Compound  Symmetry  Theory  Average DOS within approximately ±0.2 eV of the Fermi level [states/eV per atom]
La$_{2}$PtAgGe$_{2}$  P-6m2, no. 187  PBE  0.589